DFT results

Within a learned potential, which relaxed it where DFT didn't, Pb2CuO2I (C2/m) is found to have a volume, as a learned potential alone relaxes it of 22.76 Å³ per atom, a formation energy, as a learned potential alone relaxes it of -0.875 eV per atom and an energy above rivals, as a learned potential alone relaxes it of 22 meV per atom.
Within a learned potential, which relaxed it where DFT didn't, Zr3Mo2Ge3B (P6_3/mcm) is found to have a volume, as a learned potential alone relaxes it of 15.86 Å³ per atom, a formation energy, as a learned potential alone relaxes it of -0.699 eV per atom and an energy above rivals, as a learned potential alone relaxes it of 23 meV per atom.
Within a learned potential, which relaxed it where DFT didn't, LaCN5 (I-4m2) is found to have a volume, as a learned potential alone relaxes it of 14.32 Å³ per atom, a formation energy, as a learned potential alone relaxes it of -0.328 eV per atom and an energy above rivals, as a learned potential alone relaxes it of 231 meV per atom.
KPd2InP2 (P-3m1) was studied in a learned potential, which relaxed it where DFT didn't, where its volume, as a learned potential alone relaxes it equals 20.24 Å³ per atom, its formation energy, as a learned potential alone relaxes it equals -0.338 eV per atom and its energy above rivals, as a learned potential alone relaxes it equals 230 meV per atom.
Within the learned potential PET-OMat, at its own relaxed structure and not DFT's, TbPd3Ge4 (R-3m) is found to have a volume, as a learned potential alone relaxes it of 18.96 Å³ per atom, a formation energy, as a learned potential alone relaxes it of -0.512 eV per atom and an energy above rivals, as a learned potential alone relaxes it of 104 meV per atom.
MnCrSe2Br (Pnma) was studied in a learned potential, which relaxed it where DFT didn't, where its volume, as a learned potential alone relaxes it equals 22.52 Å³ per atom, its formation energy, as a learned potential alone relaxes it equals -0.801 eV per atom and its energy above rivals, as a learned potential alone relaxes it equals 150 meV per atom.
Ni4BP (P-6) was studied in a learned potential, which relaxed it where DFT didn't, where its volume, as a learned potential alone relaxes it equals 9.66 Å³ per atom, its formation energy, as a learned potential alone relaxes it equals -0.433 eV per atom and its energy above rivals, as a learned potential alone relaxes it equals 11 meV per atom.
BeB2O4 (P2_1) was studied in a learned potential, which relaxed it where DFT didn't, where its volume, as a learned potential alone relaxes it equals 8.77 Å³ per atom, its formation energy, as a learned potential alone relaxes it equals -2.729 eV per atom and its energy above rivals, as a learned potential alone relaxes it equals 102 meV per atom.
Within the learned potential PET-MAD, at its own relaxed structure and not DFT's, Cs4Rb2Os2O11 (Amm2) is found to have a volume, as a learned potential alone relaxes it of 20.36 Å³ per atom, a formation energy, as a learned potential alone relaxes it of -1.538 eV per atom and an energy above rivals, as a learned potential alone relaxes it of -57 meV per atom.
Within the learned potential PET-OMATPES, at its own relaxed structure and not DFT's, BiFeO3 (P2/c) is found to have a volume, as a learned potential alone relaxes it of 16.39 Å³ per atom, a formation energy, as a learned potential alone relaxes it of -1.371 eV per atom and an energy above rivals, as a learned potential alone relaxes it of 59 meV per atom.
Cu5Mg2O8 (Immm) was studied in a learned potential, which relaxed it where DFT didn't, where its volume, as a learned potential alone relaxes it equals 12.34 Å³ per atom, its formation energy, as a learned potential alone relaxes it equals -1.180 eV per atom and its energy above rivals, as a learned potential alone relaxes it equals 165 meV per atom.
Te2S3Cl2 (C2) was studied in a learned potential, which relaxed it where DFT didn't, where its volume, as a learned potential alone relaxes it equals 28.17 Å³ per atom, its formation energy, as a learned potential alone relaxes it equals -0.164 eV per atom and its energy above rivals, as a learned potential alone relaxes it equals 87 meV per atom.